With DFT-r2SCAN, we obtain for hexagonal SrSnSi3O9 (space group P-6c2) a highest LO frequency of the IR-active modes of 1119 cm-1. With r²SCAN + spin-orbit coupling, we obtain for electron transport in orthorhombic Cu2CdSnSe2S2 (space group Fmm2) (remark: The undoped crystal's own electrons and holes change the coefficient by 10 μV/K or more up to 10¹⁸ per cm³ at 600 K and up to 10¹⁹ at 900 K, and the second set's often at heavier doping and lower temperature too. Those values hang on the gap, and on giving electrons and holes the same relaxation time. r2SCAN usually makes a gap too narrow. HSE06 gives these bands a gap of 0.82 eV) a 600 K Seebeck coefficient when doped to 1e+18 carriers per cubic centimeter of -130 μV/K, a 600 K Seebeck coefficient when doped to 1e+19 carriers per cubic centimeter of -123 μV/K and a 600 K Seebeck coefficient when doped to 1e+20 carriers per cubic centimeter of -61 μV/K. With DFT-r2SCAN, we obtain for tetragonal NaBH4 (space group P42/nmc) a Na-projected ⟨ωph⟩ of 129 cm-1, a B-projected ⟨ωph⟩ of 558 cm-1 and a H-projected ⟨ωph⟩ of 1306 cm-1. Calculations on electron transport in triclinic Y4Ti3O12 (yttrium titanium oxide) (space group P-1) with r²SCAN + spin-orbit coupling (remark: The electrons are so heavy that they may hop rather than move in bands, which the calculation assumes) yield a maximum PF/τ at 300 K of 3.6 ×10¹⁰ W/(m K² s), a maximum PF/τ at 600 K of 3.4 ×10¹⁰ W/(m K² s) and a maximum PF/τ at 900 K of 3.2 ×10¹⁰ W/(m K² s).